We ran DFT-PBEsol on Ge2N2O in Cmc2_1, no. 36 (-0.5% uniaxial deformation along [001]) and found that its conduction-band effective mass is 0.32 m_0.